Computed values

Compound & Space group & Case & Method & Remark & Result \\
\hline
TiNbN$_{2}$ & I4$_{1}$/amd, No. 141 & - & PBEsol & - & N(E) within ~0.2 eV of E$_{F}$ 0.457 states/eV per atom \\
ScCo$_{6}$Ge$_{6}$ & P6/mmm, No. 191 & - & LDA & - & average volume per atom 12 Å³ per atom \\
Nb4VC2N3 & Cm & - & PBE & doubtful: it includes the strain energy of another functional's geometry & E$_{form}$ -0.8 eV/atom \\
PtCo$_{2}$NiB$_{4}$ & Pm, No. 6 & - & MACE-MPA-0 (machine-learned potential) & - & compression modulus 279 GPa \\
TaNbN2 & P-6m2 & -1% biaxial strain in the (0001) plane & revPBE & - & N(E) within ~0.2 eV of E$_{F}$ 0.183 states/eV per atom; avg. Fermi velocity v$_{F}$ 4.205 10⁵ m/s \\
ordered Ga$_{0.5}$Al$_{0.5}$N & P3m1, No. 156 & -1% uniaxial strain along [1-100] & HSE06@PBE & - & calculated band gap 4.2 eV \\
ordered Sb$_{2}$S$_{1.5}$Te$_{1.5}$ & C2/m, No. 12 & +2% biaxial strain in the (001) plane & PBE+D3(BJ) & - & lattice constant a 20.54 angstrom; b-axis lattice constant 4.154 angstrom; c-axis lattice parameter 6.814 angstrom; calculated density 5.543 g cm⁻³; mean nearest-neighbour (NN) spacing 2.771 angstrom; min. Sb–1NN distance 2.583 angstrom \\
ordered AgCl$_{0.6}$I$_{0.4}$ & Immm, No. 71 & +2% biaxial strain in the (001) plane & PBEsol & - & lattice constant a 4.126 angstrom; b-axis lattice constant 5.833 angstrom; c-axis lattice parameter 19.25 angstrom; calculated density 6.448 g cm⁻³; mean nearest-neighbour (NN) spacing 2.760 angstrom; min. Cl–1NN distance 2.706 angstrom \\
PbZrO$_{2}$Se & P4/mmm, No. 123 & at 10 GPa & PW91 & - & calculated band gap 0.9 eV \\
HfSiO4 & F-43m & - & PBEsol & - & lowest zone-centre optic mode frequency (negative when imaginary) 49.35 cm^-1 \\
Pb$_{2}$RuNbO$_{6}$ & P4/mmm, No. 123 & -1% biaxial strain in the (001) plane & MACE-MPA-0 (machine-learned potential) & - & E(ε) − E(0) 2.230 meV/atom; direction-averaged in-plane stress σ$_{ip}$ (positive for tension) -2.694 GPa \\
BaK$_{2}$S$_{2}$ & P$\bar{3}$m1, No. 164 & +1% uniaxial strain along [11-20], other dimensions held & PBEsol & doubtful & hole effective mass (harmonic mean over directions) 2.477 m_e \\
ordered MoS$_{1.5}$Te$_{0.5}$ & P3m1, No. 156 & - & PBE+D3(BJ) & - & electron band mass 0.62 m_e \\
ordered GaP$_{0.4}$As$_{0.6}$ & I$\bar{4}$m2, No. 119 & +0.5% uniaxial strain along [100] & PBE & - & hole effective mass (harmonic mean over directions) 0.110 m_e; E(ε) − E(0) 0.165 meV/atom; uniaxial stress (+ tensile, − compressive) 0.565 GPa \\
Cs$_{4}$WTeO$_{6}$ & P3, No. 143 & - & LDA & - & lattice constant a 6.644 angstrom; c-axis lattice parameter 7.839 angstrom; calculated density 5.203 g cm⁻³; mean nearest-neighbour (NN) spacing 2.208 angstrom; min. O–1NN distance 1.778 angstrom; longest center-to-vertex distance in the O coordination polyhedron 1.870 angstrom \\
Au$_{3}$Cu$_{2}$Ag$_{3}$ & P$\bar{4}$m2, No. 115 & +3% biaxial strain in the (001) plane, other dimensions held & PBE & - & mean nearest-neighbour (NN) spacing 2.897 angstrom; min. Cu–1NN distance 2.894 angstrom; longest center-to-vertex distance in the Cu coordination polyhedron 2.942 angstrom \\
titanium orthosilicate (TiSiO$_{4}$) & F$\bar{4}$3m, No. 216 & - & TASK & doubtful & hole effective mass (harmonic mean over directions) 2.171 m_e \\
InAlO$_{3}$ & R3c, No. 161 & +1.5% biaxial strain in the (0001) plane, other dimensions held & PBE0@PBE & - & calculated band gap 4.3 eV \\
half-Heusler yttrium palladium bismuthide & - & +1% uniaxial strain along [110] & r2SCAN & - & E(ε) − E(0) 0.818 meV/atom; uniaxial stress (+ tensile, − compressive) 1.080 GPa \\
BeZnS$_{2}$ & R3m, No. 160 & +3% biaxial strain in the (0001) plane & HSE06+D3(BJ) & - & calculated band gap 4.1 eV \\
Ga$_{3}$NAs$_{2}$ & I$\bar{4}$m2, No. 119 & on the lattice of Al3NAs2 & r2SCAN & - & compression modulus 114 GPa \\
ordered Hf$_{0.4}$Zr$_{0.2}$Ti$_{0.4}$N & Imm2, No. 44 & - & PET-OMAD-S (machine-learned potential) & - & E$_{form}$ -1.9 eV/atom \\
ordered CdS$_{0.25}$Se$_{0.25}$Te$_{0.5}$ & P3m1, No. 156 & -1% uniaxial strain along [0001] & optB88-vdW & doubtful: the gap is so narrow that the bands may be crossed or inverted & calculated minimum direct energy gap 0.075 eV \\
SnGe$_{2}$Se$_{3}$ & Cm, No. 8 & - & r2SCAN & - & calculated band gap 0.2 eV \\